First-principles data

vacancy-compensated 12.5 cation% La-doped ZrO2 in the polar Pca21 structure (3.12% of O sites vacant, layer-by-layer dopant filling of adjoining cation planes stacked along a), σ = 0, Zr28La4O62 cell, uniform +P → tetragonal → −P switching by HSE06 on r2SCAN+rVV10 geometries (remark: not checked against measurements; a more distorted form of the stress-free polar phase is lower; the tetragonal structure is distorted; the reversed state isn't stable) -> activation energy to reach the tetragonal phase 14.9 meV per formula unit
hexagonal carborundum in P6_3mc, Ga_Si at a 90° Si-core Shockley partial on the (0001) basal plane, 4H polytype, Burgers vector 1/3⟨1-100⟩, line along ⟨11-20⟩, glide plane (0001), core structure: glide set, with the double-period reconstruction, one defect per 12.3 Å of line by HSE06 on r2SCAN geometries (remark: not checked against measurements) -> most stable charge state at the dislocation core with the Fermi level at mid-gap -1 e, most stable charge state in the bulk with the Fermi level at mid-gap -1 e, core-site defect level (+1/-1) above bulk E_v 1.32 eV, 0/-1 charge-state transition energy in the bulk crystal, away from the dislocation, referenced to the bulk valence band edge 0.17 eV
TS for inward diffusion of H at Mo(110), the most weakly bound atom of an adsorbed layer of 14.3 H atoms/nm² (8 per cell), with the others left on the surface, between its most stable site up to 2.15 Å deep and that 2.15 to 4.3 Å deep by rev-vdW-DF2 -> max. host atom displacement (combined effect of all H in the cell) 0.13 Å, host-lattice strain energy per cell due to all H atoms 0.48 eV
H2S adsorbed on fluorinated bixbyite Y2O3(111) with 3.1 bridging F per nm², adsorbed without dissociation, 0.52/nm² by HSE06-D3//r2SCAN+rVV10 (remark: not checked against measurements; at best metastable, as a reacted form is lower in r2SCAN+rVV10) -> adsorption energy E_ads (negative = exothermic) -0.80 eV
the reaction Al(CH3CH(CH3)O)(CH3)* → Al(CH3)* + CH3CH(CH3)O* on Al-terminated γ-TiAl(110) by optB88-vdW//rev-vdW-DF2 (remark: this method puts whole depositions too far uphill) -> reaction energy with each species adsorbed separately 0.21 eV
amorphous Ga-Zn oxide (Ga:Zn = 1:5), Zn atom (with a share of the trapped electrons; neighbours O at 1.95, 2.09 and 2.10 Å; nearest metal Zn at 2.46 Å; 3.05 Å from the defect) at interstitial H (charge -1; as a hydroxyl; nearest metals Zn at 2.5 Å, Zn at 2.6 Å, Zn at 2.7 Å, Zn at 3.0 Å and Zn at 3.0 Å) by LAK on r2SCAN geometries (remark: such values missed their lab check; a learned potential made the glass; it may ionize in a larger cell; metals trap two of the electrons, and in HSE06 such forms are almost never as stable as charge +1) -> ⁶⁷Zn quadrupolar coupling constant C_Q -16.2 MHz, η_Q 0.81
reaction Al(Me-amd)(CH3)* → Al(CH3)* + Me-amd* on Cu(111), Me-amd: N,N'-dimethylacetamidinate by rev-vdW-DF2 (remark: this method puts whole depositions too far uphill) -> reaction energy with each species adsorbed separately 0.94 eV
gas-phase reaction CHCCCH → CHCCC + H by a collision-limit estimate on PBE0-D3(BJ) with Lindemann falloff (remark: not checked against measurements) -> lg(k_upper / s⁻¹) at 300 °C, 100 Pa of N2 -31.1
Σ3 (110) twist grain boundary in fcc Ag by PBEsol + Landauer transport (remark: the same calculation in r2SCAN missed its lab check; a lower structure may exist) -> area-specific resistance 0.300 fΩ m², average electron reflection coefficient 21.3 %, Landauer conductance per unit cross-sectional area 0.7109 ×10¹⁵ S/m²
(dimethylamino)trimethylsilane adsorbed on clean Ir(111), adsorbed without dissociation, 0.98/nm² by rev-vdW-DF2 (remark: the same calculation in r2SCAN+rVV10 missed its lab check) -> adsorption energy E_ads (negative = exothermic) -1.13 eV
zb-Ga0.75Sc0.25N:In with In on 2.08% of cation sites, σ = 0, single SQS configuration, Ga35Sc12InN48 by r2SCAN+rVV10 -> effective coordination number of N 3.9, average bond length l_av of N 1.984 Å
a-In2O3 with interstitial H, charge state -1, H bonded to two In atoms (1.73 and 2.00 Å), closest O 2.32 Å away from H by DFT-r2SCAN (remark: a learned potential made the glass; this method's wavenumbers just missed their lab check) -> frequency of the highest harmonic H mode 1869 cm-1, Bader charge on H -0.41 e
cubic magnesium monoxide in Fm-3m, shear plane (001), shear direction [100], remaining stresses zero by DFT-r2SCAN -> linear-elastic shear modulus 159 GPa
substitutional Sn_Ti at the 180° domain boundary on (100) in tetragonal PbTiO3, under SrTiO3 epitaxial constraint on a and b, charge state 0, defect at (0.5, 0.5, 0.5) in paraelectric-cell coordinates, wall area per defect 65 Å², wall advancing as a flat plane by LDA on r2SCAN+rVV10 geometries (remark: not checked against measurements; may not be converged with the cell's length) -> energy barrier for the DW to step through the point defect, easy direction of motion 0.233 eV, domain-wall step barrier through the defect, harder direction 0.233 eV, overall energy barrier for the domain wall to pass the defect, easier direction 0.471 eV, largest overall uphill energy for the domain wall to get past the defect, harder of the two directions 0.473 eV, total barrier to moving the same area of domain wall with no defect present 0.360 eV
otherwise H-terminated Si(001)-(2×1), reaction CH3* + H* → CH4(g) (recombinative desorption) at the two atoms of one dimer (Si-CH3 and Ge-H), A = 2.36 nm² per surface cell by transition-state theory on rev-vdW-DF2//r2SCAN+rVV10 (remark: r2SCAN+rVV10 missed its lab check on barriers; a higher saddle may lie on the way; other bonds change too; the surface rearranged as it relaxed) -> log10(k/s⁻¹) at 400 °C -3.8, log10(k/s⁻¹) at 600 °C 0.2, log10(k/s⁻¹) at 800 °C 2.7, log10(k/s⁻¹) at 1000 °C 4.4
6-atom copper cluster on the (0001) surface of ruthenium, adsorption only, no surface reaction by r2SCAN+rVV10 (remark: this method missed its lab check) -> energy of the heaped or upright form less the flat-lying form 1.06 eV
amorphous InGaO_x (In/Ga = 1/2), Ga atom (neighbours O at 1.89, 1.95, 1.98, 2.03 and 2.05 Å; nearest metal Ga at 3.02 Å; 1.79 Å from the defect) at an O vacancy (charge +1; the missing O was bonded to 1 In and 3 Ga; nearest metals Ga at 1.8 Å, Ga at 1.8 Å, Ga at 2.3 Å, In at 2.8 Å and Ga at 3.1 Å) by LAK on r2SCAN geometries (remark: a learned potential made the glass; this form is never the stable one in HSE06) -> s-like net spin within the atom's PAW radius 0.016 electrons, spin-up minus spin-down p occupancy of the atom's PAW sphere 0.018 electrons, d component of the site-projected spin magnetisation (PAW sphere) 0.009 electrons
hydroxylated α-Al2O3(0001), with 15.3 bridging OH per nm², C atom (in C2H5Al; bonded to 3 H and C) of the adsorbed product of the step O-H* + O-AlEt2* → (O)2AlEt* + C2H6 (earlier: AlEt3 monomer binds at O-H and loses Et as C2H6), coverage 0.73 per nm² by HSE06 ΔSCF on r2SCAN+rVV10 geometries (remark: its lab check passed, but had no case like this; the product may have lower forms) -> C 1s binding energy (referenced to the vacuum level of the adsorbate-free surface, calibrated to one measured line) 289.29 eV
polar orthorhombic (Pca21) ZrO2 with Ba on 3.12% of the cation sites and compensating vacancies on 1.56% of the O sites, (001) film at +1% biaxial strain, one quasi-random Zr31BaO63 cell, uniform polarization reversal with the polar and spacer layers swapping roles by HSE06 on r2SCAN+rVV10 geometries -> calculated band gap (at the transition state) 5.1 eV
D022 NbPd3, r2SCAN-relaxed structure by r2SCAN+SOC + Boltzmann transport with a constant mean free path (remark: the same calculation in r2SCAN missed its lab check) -> ordinary R_H at 295 K (H ∥ a, low-field limit, negative if electron-like) 0.572 ×10⁻¹⁰ m³/C, ordinary weak-field Hall coefficient at 295 K with the field along the c axis (negative for electron-like carriers) 0.095 ×10⁻¹⁰ m³/C, 295 K ordinary Hall coeff. (low field, avg. over directions, − for electrons, + for holes) 0.413 ×10⁻¹⁰ m³/C
gas-phase dissociative electron attachment e⁻ + GaMe2(OiPr) → GaMe2⁻ + OiPr by PBE0-D3(BJ)//ωB97X-D3(BJ) (remark: not checked against measurements) -> thermochemical threshold at 0 K 3.06 eV
diamond cubic elemental silicon in Fd-3m, Y interstitial defect (Y_i), charge +2, spin 1/2, about C3v symmetry, nucleus: Si with 4 Si at 2.34 to 2.36 Å, 4.58 Å from the atom with the most spin, mean of 3 alike by DFT-HSE06 -> Voronoi spin population of the atom 0.006 electrons, spin-up minus spin-down s occupation in the atom's PAW sphere 0.001 electrons
clean TiN(100), N atom (in C9H17HfN2; bonded to 2 C and Hf, and to Ti of the surface; one of 2 alike) of the adsorbed product of the step HfCp(NMe2)3 → Hf(C5H5)(NMe2)2* + NMe2*, adsorbed at an areal density of 0.86/nm² by RPBE ΔSCF on r2SCAN+rVV10 geometries (remark: not checked against measurements; the program warned about the relaxation's electronic state; the product may have lower forms; the hole is probably overscreened in this small cell) -> N 1s XPS chemical shift vs. gas-phase Hf(C5H5)[N(CH3)2]3 (N bonded to 2 C and Hf) after adding the surface's pre-adsorption work function -1.13 eV
the reaction MoCl5* + Si* → MoCl4* + SiCl* on Si-terminated tetragonal MoSi2(112) precovered with 16.9 Si per nm², 1.24 nm² cell by rev-vdW-DF2 (remark: this method missed its lab check on clean surfaces' barriers; the surface itself rearranges; the layer rearranges into a lower form than its reference; the layer has a lower arrangement that the search missed) -> barrier height from the separately adsorbed reactants 0.77 eV